Task: estimate the r2SCAN+D3(BJ) result for the (110) face of Ti8Ta (I4/mmm, no. 139) (12.2 Å film).
Answer: electron work function 4.2 eV

Q: What does r²SCAN give for a (10-10) surface slab of Ti2Rh3Cu (about 7 Å thick ({211} on the underlying cubic axes))?
A: The electron work function is 4.1 eV.

Task: estimate the HISS result for the (001) face of Ir2Ni8Zn (C2/m, no. 12) (10.9 Å film) (remark: doubtful).
Answer: electron work function 4.5 eV

Q: What does GGA-PBEsol give for the (111) face of Ba2Sr6Au (Fm-3m, no. 225) (14.1 Å film)?
A: The electron work function is 2.6 eV.

Q: What does BEEF-vdW give for the (100) surface of Rh3Al (I4/mmm) (7.6 Å film)?
A: The electron work function is 5.0 eV.

Q: What does r2SCAN+SOC give for the (110) face of Y2IrIn (P4/mmm, no. 123) (4.9 Å film)?
A: The electron work function is 3.3 eV.

Task: estimate the rev-vdW-DF2 result for the (010) face of Zr2ZnSi (Amm2, no. 38) (5.7 Å film).
Answer: electron work function 4.1 eV

Q: What does r²SCAN give for the (100) surface of W5Mo4 (C2/m) (18.9 Å film)?
A: The electron work function is 4.0 eV.